Simulation summary

Sc2InN3 (P4/nmm) / HSE06 hybrid DFT / volume per atom: 12 Å^3/atom